HSEsol run on Cu2InAlO4 (P-3m1) finished: computed smallest direct gap = 3.280 eV
HSE06@PBE run on MgZn2Te3 (Pmm2), neutral Zn interstitial, 24-atom cell finished: computed gap between filled and empty levels = 0.913 eV
DFT (PBEsol) run on HgCdTe2 (I-42d) (remark: doubtful: the k-mesh, or the interpolation on it, may be too coarse) finished: elastic constant C44 = 17.96 GPa, Poisson's ratio (Hill average) = 0.363, longitudinal speed of sound in a polycrystal = 2.912 km/s, transverse speed of sound in a polycrystal = 1.349 km/s, elastic Debye temperature = 139.2 K
LAK run on gamma-bismuth tin oxide (remark: doubtful: it includes the strain energy of another functional's geometry) finished: formation energy = -1.76 eV per atom